{"compound": "orthorhombic Mg14ZrAl", "space_group": "Amm2, #38", "method": "DFT-r2SCAN", "absorption of a small sphere in water (400 to 700 nm) [μm²/μm³]": 9.7, "absorption of a small sphere in water (700 to 1350 nm) [μm²/μm³]": 2.4}
{"compound": "monoclinic AgIr(SO4)2", "space_group": "C2/m, #12", "method": "DFT-r2SCAN", "electrons per atom (filled shells, Ag 4d)": 9.9, "band centre from the valence band top (filled shells, Ag 4d) [eV]": -1.53, "electrons per atom (filled shells, Ir 5d)": 7.1, "band centre from the valence band top (filled shells, Ir 5d) [eV]": -2.23, "electrons per atom (filled shells, S 3p)": 1.2, "band centre from the valence band top (filled shells, S 3p) [eV]": -8.21}